Calculated properties

Within r²SCAN+rVV10, a Ga atom (bonded to 3 Cl, and to Rh of the surface) of intact adsorbed GaCl3 on pristine rhodium (111) substrate (coverage 1.01 per nm²) (remark: at best metastable, as a reacted form is lower) is found to have a shortest Ga-Cl bond distance of 2.14 Å, a length of the longest gallium–chlorine bond of 2.38 Å, a Ga–Rh bond length to the surface of 2.38 Å and a height relative to the topmost heavy atom of the surface before adsorption of 2.3 Å.